First-principles data

Within HSE06 + Boltzmann transport with a constant mean free path, LaNi2B2C (I4/mmm) (r2SCAN structure) (remark: the same calculation in r2SCAN missed its lab check; a component's sign depends on the scattering that is assumed) is found to have an ordinary Hall coefficient for B ∥ a and ω_cτ ≪ 1 at 295 K (R_H < 0 for electrons) of -1.62 ×10⁻¹⁰ m³/C, an ordinary Hall resistivity per unit field ρ_H/B at 295 K for weak B along c (negative for electron-like conduction) of -0.601 ×10⁻¹⁰ m³/C and an ordinary ⟨R_H⟩ (295 K, B → 0, orientation average) of -1.28 ×10⁻¹⁰ m³/C.

Within HSE06 + Boltzmann transport with a constant mean free path, Nb3Sb (Pm-3n) (r2SCAN structure) (remark: the same calculation in r2SCAN missed its lab check; the mean Hall coefficient's sign depends on the scattering that is assumed) is found to have an initial slope dρ_H/dB of the ordinary Hall resistivity at 295 K (negative if electron-like) of 6.69 ×10⁻¹⁰ m³/C.

Within HSE06 + Boltzmann transport with a constant mean free path, NaPt3B (P6/mmm) (r2SCAN structure) (remark: the same calculation in r2SCAN missed its lab check; a component's sign depends on the scattering that is assumed) is found to have an ordinary Hall coefficient for B ∥ a and ω_cτ ≪ 1 at 295 K (R_H < 0 for electrons) of -1.78 ×10⁻¹⁰ m³/C, an ordinary Hall resistivity per unit field ρ_H/B at 295 K for weak B along c (negative for electron-like conduction) of 2.78 ×10⁻¹⁰ m³/C and an ordinary ⟨R_H⟩ (295 K, B → 0, orientation average) of -0.258 ×10⁻¹⁰ m³/C.

Hg (Im-3m) (r2SCAN structure) was studied in HSE06 + Boltzmann transport with a constant mean free path (remark: the same calculation in r2SCAN missed its lab check; the lattice has imaginary phonons at 295 K in one or more functionals), where its initial slope dρ_H/dB of the ordinary Hall resistivity at 295 K (negative if electron-like) equals -6.13 ×10⁻¹⁰ m³/C.

Within LAK + Boltzmann transport with a constant mean free path, B2 ScPt (Pm-3m) (r2SCAN structure) (remark: the same calculation in r2SCAN missed its lab check; the lattice has imaginary phonons at 295 K in one or more functionals) is found to have an initial slope dρ_H/dB of the ordinary Hall resistivity at 295 K (negative if electron-like) of -0.046 ×10⁻¹⁰ m³/C.

Within RPBE + Boltzmann transport with electron-phonon scattering, hexagonal TiB2 (remark: the same calculation in r2SCAN missed its lab check on Hall coefficients for a constant mean free path) is found to have an ordinary Hall coefficient for B ∥ a and ω_cτ ≪ 1 at 295 K (R_H < 0 for electrons) of -31.8 ×10⁻¹⁰ m³/C, an ordinary Hall resistivity per unit field ρ_H/B at 295 K for weak B along c (negative for electron-like conduction) of -20.9 ×10⁻¹⁰ m³/C, an ordinary ⟨R_H⟩ (295 K, B → 0, orientation average) of -28.2 ×10⁻¹⁰ m³/C and a μ_Hall (295 K, e-ph scattering only, from direction-averaged quantities) of 410 cm² V⁻¹ s⁻¹.

ZrHg3 (Pm-3m) (r2SCAN structure) was studied in r²SCAN + Boltzmann transport with a constant mean free path (remark: this method missed its lab check; the lattice has imaginary phonons at 295 K in one or more functionals; the mean Hall coefficient's sign depends on the scattering that is assumed), where its initial slope dρ_H/dB of the ordinary Hall resistivity at 295 K (negative if electron-like) equals 2.04 ×10⁻¹⁰ m³/C.

Within PBEsol + Boltzmann transport with a constant relaxation time, Rh2Ga9 (Pc) (r2SCAN structure, axes b < a < c) (remark: the same calculation in r2SCAN missed its lab check on Hall coefficients for a constant mean free path) is found to have an ordinary ⟨R_H⟩ (295 K, B → 0, orientation average) of -0.291 ×10⁻¹⁰ m³/C.

Within r²SCAN + SOC + Boltzmann transport with a constant relaxation time, BaSn3 (P6_3/mmc) (r2SCAN structure) (remark: the same calculation in r2SCAN missed its lab check on Hall coefficients for a constant mean free path; so anisotropic that a polycrystal's value can lie far from the mean) is found to have an ordinary Hall coefficient for B ∥ a and ω_cτ ≪ 1 at 295 K (R_H < 0 for electrons) of -0.952 ×10⁻¹⁰ m³/C, an ordinary Hall resistivity per unit field ρ_H/B at 295 K for weak B along c (negative for electron-like conduction) of -29.9 ×10⁻¹⁰ m³/C and an ordinary ⟨R_H⟩ (295 K, B → 0, orientation average) of -10.6 ×10⁻¹⁰ m³/C.

CaAg2Ge2 (I4/mmm) (r2SCAN structure) was studied in r²SCAN + SOC + Boltzmann transport with a constant mean free path (remark: the same calculation in r2SCAN missed its lab check; the mean Hall coefficient's sign depends on the scattering that is assumed), where its ordinary Hall coefficient for B ∥ a and ω_cτ ≪ 1 at 295 K (R_H < 0 for electrons) equals 0.341 ×10⁻¹⁰ m³/C, its ordinary Hall resistivity per unit field ρ_H/B at 295 K for weak B along c (negative for electron-like conduction) equals -0.077 ×10⁻¹⁰ m³/C and its ordinary ⟨R_H⟩ (295 K, B → 0, orientation average) equals 0.202 ×10⁻¹⁰ m³/C.

Pt2Ga3 (P-3m1) (r2SCAN structure) was studied in r²SCAN + Boltzmann transport with a constant relaxation time (remark: this method missed its lab check on Hall coefficients for a constant mean free path), where its ordinary Hall coefficient for B ∥ a and ω_cτ ≪ 1 at 295 K (R_H < 0 for electrons) equals 5.28 ×10⁻¹⁰ m³/C, its ordinary Hall resistivity per unit field ρ_H/B at 295 K for weak B along c (negative for electron-like conduction) equals 4.48 ×10⁻¹⁰ m³/C and its ordinary ⟨R_H⟩ (295 K, B → 0, orientation average) equals 5.02 ×10⁻¹⁰ m³/C.

LaOsGe3 (I4mm) (r2SCAN structure) was studied in r²SCAN + Boltzmann transport with a constant relaxation time (remark: this method missed its lab check on Hall coefficients for a constant mean free path), where its ordinary Hall coefficient for B ∥ a and ω_cτ ≪ 1 at 295 K (R_H < 0 for electrons) equals 3.54 ×10⁻¹⁰ m³/C, its ordinary Hall resistivity per unit field ρ_H/B at 295 K for weak B along c (negative for electron-like conduction) equals 4.50 ×10⁻¹⁰ m³/C and its ordinary ⟨R_H⟩ (295 K, B → 0, orientation average) equals 3.86 ×10⁻¹⁰ m³/C.